Compound	Symmetry	Method	Remark	Result
LuOH	R3̄m	RS-DDH	-	computed minimum direct energy gap 5.290 eV
hafnium tin platinum sulfide HfSnPtS₆	P3̄1m	HSE06	doubtful: it includes the strain energy of another functional's geometry	total energy with respect to the P312-ordered phase -45.18 meV/atom